Computed values

crystal  symmetry  system  method  result
ordered Cs2Sn0.5Si0.5P2  C2, monoclinic  -  r2SCAN+rVV10  computed least direct gap 1.79 eV
Rh6ScSiP3  P-6, hexagonal  -  r2SCAN, from the optical spectrum  plasma energy of the free electrons 2.26 eV
CsInSi2S6  I4/mcm  -  r2SCAN+rVV10  net magnetic moment 0.00 μB per atom
aluminum antimonate  I41md, tetragonal  start: r²SCAN  GW (G0W0@r2SCAN)  computed band gap 4.35 eV
Si2Cl3F  Cm, monoclinic  -  r2SCAN+rVV10  density 2.04 g/cm³; energy above competing phases 122 meV/atom; cohesive energy 3.93 eV/atom
Au4Ac3Ba  Pm, monoclinic  -  r2SCAN+rVV10  density 10.96 g/cm³; energy above competing phases 20 meV/atom; cohesive energy 4.45 eV/atom; states at Fermi level 0.83 per eV per atom
Sr4Zr3(CN2)10  P21212  -  r2SCAN meta-GGA  computed band gap 3.20 eV
Bi2Sb2Te2S  R-3m  -  r2SCAN+D4  computed band gap 0.00 eV
ZrV2O7  R-3  -  r2SCAN meta-GGA  formation energy -2.89 eV per atom
PbC4O4  P4/mmm  -  r2SCAN meta-GGA  formation energy -0.64 eV per atom
fluorite-type copper dialuminide  -  -  r2SCAN meta-GGA  least plasma energy over polarisations 8.18 eV; share of sunlight that a flat surface absorbs 29 %; plasmonic quality −ε1/ε2 at 555 nm 0.00; reflectance at 555 nm 32 %; transmittance of daylight through a film 10 nm thick 45 %; contrast of the reflectance between polarisations at 555 nm 0 points
GaRu3U2  R-3m, rhombohedral  -  DFT (PBEsol)  computed band gap 0.00 eV
ThCr2Si2-type Co2ScSi2  -  -  DFT (PBEsol)  resistivity at 300 K of a square wire 8 nm wide 20.2 μΩ cm
GaBiNa4O6  C2, monoclinic  -  r2SCAN meta-GGA  mean electron effective mass 0.42 electron masses
Sr2Ge2TeO9  I222  -  DFT (PBEsol)  density 5.22 g/cm³
ordered Sn0.5Ge0.5I2  P21/m, monoclinic  -  r2SCAN meta-GGA  mean electron mass within the layers in r2SCAN 0.18 mₑ